First-principles data

Within r2SCAN, Ca₂Se₇O₁₆ [#1] is found to have a cell volume per atom of 16.7 Å³ per atom.